non-crystalline InGaZnO$_4$ formed by cooling at 3 kelvin per picosecond, O atom (neighbours Ga at 1.92 Å (which has 5 O), Zn at 1.97 Å (3 O), In at 2.30 Å (5 O), In at 2.37 Å (6 O); 3.67 Å from the defect) at an O vacancy (charge +2; the missing O was bonded to 1 In, 1 Ga and 1 Zn; nearest metals Zn at 2.3 Å, Zn at 2.8 Å, Ga at 3.0 Å, Ga at 3.0 Å and In at 3.2 Å), spectral broadening 1 eV, measured ZnO peak used as the energy calibration standard; r2SCAN with half a core hole (remark: not checked against measurements; a learned potential made the glass); cross section at the 1st of 3 maxima in the O K-edge NEXAFS spectrum: 1.61 Mb; oxygen K-edge photoabsorption cross section at peak 2 of 3: 0.97 Mb; maximum cross-section of the 3rd of 3 peaks in the O K-edge absorption spectrum: 0.45 Mb